Computed values

When cubic MgNiIrIn [F-43m] is calculated with r²SCAN, the abs. cross section per particle volume (small sphere in water, 400–700 nm) is 23 μm²/μm³ and the abs. cross section per particle volume (small sphere in water, 700–1350 nm) is 5.5 μm²/μm³.
When tetragonal Sr2PdGa3Sn4 [P-4m2] is calculated with r²SCAN, the abs. cross section per particle volume (small sphere in water, 400–700 nm) is 14 μm²/μm³ and the abs. cross section per particle volume (small sphere in water, 700–1350 nm) is 4.8 μm²/μm³.
We ran r²SCAN on orthorhombic MgNiGe [Pnma] and found that its abs. cross section per particle volume (small sphere in water, 400–700 nm) is 20 μm²/μm³ and its abs. cross section per particle volume (small sphere in water, 700–1350 nm) is 4.9 μm²/μm³.
We ran r²SCAN on cubic Fe2TaSn [Fm-3m] and found that its abs. cross section per particle volume (small sphere in water, 400–700 nm) is 10 μm²/μm³ and its abs. cross section per particle volume (small sphere in water, 700–1350 nm) is 4.6 μm²/μm³.
We ran r²SCAN on tetragonal Ag2ZnSn [P4/mmm] and found that its abs. cross section per particle volume (small sphere in water, 400–700 nm) is 9.1 μm²/μm³ and its abs. cross section per particle volume (small sphere in water, 700–1350 nm) is 2.0 μm²/μm³.
We ran r²SCAN on cubic LaYIr4 [F-43m] and found that its abs. cross section per particle volume (small sphere in water, 400–700 nm) is 12 μm²/μm³ and its abs. cross section per particle volume (small sphere in water, 700–1350 nm) is 2.7 μm²/μm³.
When orthorhombic MgZrCdTl [Pmmm] is calculated with r²SCAN, the abs. cross section per particle volume (small sphere in water, 400–700 nm) is 13 μm²/μm³ and the abs. cross section per particle volume (small sphere in water, 700–1350 nm) is 5.6 μm²/μm³.
When Y3MgPt12 [P4/mmm] is calculated with r²SCAN, the abs. cross section per particle volume (small sphere in water, 400–700 nm) is 9.3 μm²/μm³ and the abs. cross section per particle volume (small sphere in water, 700–1350 nm) is 6.0 μm²/μm³.
We ran r²SCAN on hexagonal MnPt3 [P63/mmc] and found that its abs. cross section per particle volume (small sphere in water, 400–700 nm) is 14 μm²/μm³ and its abs. cross section per particle volume (small sphere in water, 700–1350 nm) is 4.2 μm²/μm³.
We ran r²SCAN on tetragonal AgGa2 [P4/mmm] and found that its abs. cross section per particle volume (small sphere in water, 400–700 nm) is 10 μm²/μm³ and its abs. cross section per particle volume (small sphere in water, 700–1350 nm) is 3.2 μm²/μm³.
When monoclinic Y3Ni2Ge4 [C2/m] is calculated with r²SCAN, the abs. cross section per particle volume (small sphere in water, 400–700 nm) is 14 μm²/μm³ and the abs. cross section per particle volume (small sphere in water, 700–1350 nm) is 6.1 μm²/μm³.
We ran r²SCAN+rVV10 on BaCu2Bi2 [P4/nmm] and found that its abs. cross section per particle volume (small sphere in water, 400–700 nm) is 14 μm²/μm³ and its abs. cross section per particle volume (small sphere in water, 700–1350 nm) is 9.2 μm²/μm³.
We ran r²SCAN on cubic Mg4PdAg [F-43m] and found that its abs. cross section per particle volume (small sphere in water, 400–700 nm) is 14 μm²/μm³ and its abs. cross section per particle volume (small sphere in water, 700–1350 nm) is 3.2 μm²/μm³.
We ran r²SCAN on orthorhombic HfRu4Ga3 [Pmmm] and found that its abs. cross section per particle volume (small sphere in water, 400–700 nm) is 11 μm²/μm³ and its abs. cross section per particle volume (small sphere in water, 700–1350 nm) is 9.5 μm²/μm³.
When rhombohedral Ca2BiSb [R3m] is calculated with r²SCAN+rVV10, the abs. cross section per particle volume (small sphere in water, 400–700 nm) is 9.1 μm²/μm³ and the abs. cross section per particle volume (small sphere in water, 700–1350 nm) is 1.3 μm²/μm³.
When tetragonal RuAuAl2 [P4/mmm] is calculated with r²SCAN, the abs. cross section per particle volume (small sphere in water, 400–700 nm) is 19 μm²/μm³ and the abs. cross section per particle volume (small sphere in water, 700–1350 nm) is 6.4 μm²/μm³.
We ran r²SCAN on tetragonal YCuSbO [P4/nmm] and found that its abs. cross section per particle volume (small sphere in water, 400–700 nm) is 8.5 μm²/μm³ and its abs. cross section per particle volume (small sphere in water, 700–1350 nm) is 16 μm²/μm³.
When tetragonal HfCo2B2 [I4/mmm] is calculated with r²SCAN, the abs. cross section per particle volume (small sphere in water, 400–700 nm) is 18 μm²/μm³ and the abs. cross section per particle volume (small sphere in water, 700–1350 nm) is 4.3 μm²/μm³.
We ran r²SCAN on orthorhombic ScHfZn3 [Cmcm] and found that its abs. cross section per particle volume (small sphere in water, 400–700 nm) is 22 μm²/μm³ and its abs. cross section per particle volume (small sphere in water, 700–1350 nm) is 6.5 μm²/μm³.
We ran r²SCAN on Au3In2Sn [Immm] and found that its abs. cross section per particle volume (small sphere in water, 400–700 nm) is 6.7 μm²/μm³ and its abs. cross section per particle volume (small sphere in water, 700–1350 nm) is 1.9 μm²/μm³.
We ran r²SCAN on orthorhombic Sr2MgAg2Zn [Ibam] and found that its abs. cross section per particle volume (small sphere in water, 400–700 nm) is 31 μm²/μm³ and its abs. cross section per particle volume (small sphere in water, 700–1350 nm) is 4.3 μm²/μm³.
When tetragonal BaPt2In2 [P4/nmm] is calculated with r²SCAN, the abs. cross section per particle volume (small sphere in water, 400–700 nm) is 27 μm²/μm³ and the abs. cross section per particle volume (small sphere in water, 700–1350 nm) is 5.3 μm²/μm³.
We ran r²SCAN on ScNiZn4 [Pmma] and found that its abs. cross section per particle volume (small sphere in water, 400–700 nm) is 17 μm²/μm³ and its abs. cross section per particle volume (small sphere in water, 700–1350 nm) is 5.3 μm²/μm³.
When orthorhombic ErNiAl2 [Cmcm] is calculated with r²SCAN, the abs. cross section per particle volume (small sphere in water, 400–700 nm) is 17 μm²/μm³ and the abs. cross section per particle volume (small sphere in water, 700–1350 nm) is 4.7 μm²/μm³.
We ran r²SCAN on orthorhombic Sr2NiGa3 [Pmm2] and found that its abs. cross section per particle volume (small sphere in water, 400–700 nm) is 29 μm²/μm³ and its abs. cross section per particle volume (small sphere in water, 700–1350 nm) is 5.3 μm²/μm³.
When orthorhombic La3Ni2In7 [Cmmm] is calculated with r²SCAN, the abs. cross section per particle volume (small sphere in water, 400–700 nm) is 19 μm²/μm³ and the abs. cross section per particle volume (small sphere in water, 700–1350 nm) is 5.6 μm²/μm³.
When CeEuN2 [R-3m] is calculated with r²SCAN, the abs. cross section per particle volume (small sphere in water, 400–700 nm) is 11 μm²/μm³ and the abs. cross section per particle volume (small sphere in water, 700–1350 nm) is 6.2 μm²/μm³.
We ran r²SCAN on CeCu6O8Br [Fm-3m] and found that its abs. cross section per particle volume (small sphere in water, 400–700 nm) is 14 μm²/μm³ and its abs. cross section per particle volume (small sphere in water, 700–1350 nm) is 5.3 μm²/μm³.
When Ag8Ga6Sn [R-3] is calculated with r²SCAN, the abs. cross section per particle volume (small sphere in water, 400–700 nm) is 10 μm²/μm³ and the abs. cross section per particle volume (small sphere in water, 700–1350 nm) is 2.1 μm²/μm³.
When cubic MgPdAgZn [F-43m] is calculated with r²SCAN, the abs. cross section per particle volume (small sphere in water, 400–700 nm) is 42 μm²/μm³ and the abs. cross section per particle volume (small sphere in water, 700–1350 nm) is 0.60 μm²/μm³.
We ran r²SCAN on tetragonal BaPdInSi2 [I4mm] and found that its abs. cross section per particle volume (small sphere in water, 400–700 nm) is 21 μm²/μm³ and its abs. cross section per particle volume (small sphere in water, 700–1350 nm) is 5.4 μm²/μm³.
When thiospinel CuZr2S4 is calculated with r²SCAN, the abs. cross section per particle volume (small sphere in water, 400–700 nm) is 17 μm²/μm³ and the abs. cross section per particle volume (small sphere in water, 700–1350 nm) is 6.6 μm²/μm³.